Simulation summary

[PBEsol on HSE06 geometries] SiO2/Si(001) stack under +1.5% biaxial strain (tensile), Si vacancy (charge -1; spin moment 1 μB; 2.1 Å into the Si from the interface; nearest its centre are Si at 0.8 Å, Si at 2.1 Å and O at 2.2 Å) in a stack (remark: atoms' shifts narrowly missed their lab check; one small model of the interface; atoms move off their sites): defect-induced Si 2p core-level binding-energy shift without final-state effects, for an individual atom 0.8 Å from the defect centre = 0.06 eV, defect-induced Si 2p core-level binding-energy shift without final-state effects, for an individual atom 2.1 Å from the defect centre = -0.69 eV, defect-induced O 1s core-level binding-energy shift without final-state effects, for an individual atom 2.2 Å from the defect centre = -0.76 eV, defect-induced Si 2p core-level binding-energy shift without final-state effects, for an individual atom 2.2 Å from the defect centre = -0.52 eV, defect-induced O 1s core-level binding-energy shift without final-state effects, for an individual atom 2.4 Å from the defect centre = -0.90 eV, defect-induced Si 2p core-level binding-energy shift without final-state effects, for an individual atom 2.5 Å from the defect centre = -0.68 eV